DFT results

* PtCu2Al2 (space group P3m1): PET-MAD-S 1.6 (machine-learned potential) cell volume per atom 14.7 Å³/atom
* Ta4NiCo (space group I422), +1% uniaxial strain along [001]: DFT-HSE06 calculated E_g 0.00 eV
* Ga4Al3Sb7 (space group R3m): rev-vdW-DF2 (remark: doubtful: it includes the strain energy of another functional's geometry) E_f -0.14 eV/atom
* Mo2RuNi (space group P4/mmm): DFT-HSE06 average DOS within approximately ±0.2 eV of the Fermi level 0.455 states/eV per atom, Fermi velocity averaged over the Fermi surface 6.897 10⁵ m/s, Voigt–Reuss–Hill shear modulus 134.1 GPa, aggregate Young's modulus Y (VRH) 348.9 GPa, second-order elastic constant C11 389.8 GPa, second-order elastic constant C12 279.6 GPa